Calculated properties

AgPtSb in F-43m; DFT (PBEsol); lowest Γ-point phonon frequency excluding acoustic modes (imaginary reported as negative): 130.3 cm^-1; electron mean free path at 300 K: 3.078 nm